DFT results

Within HSE06@PBE, the (110) surface of InGa2N3 [Cmc21] (9.9 Å film) is found to have a calculated bandgap of 2.12 eV.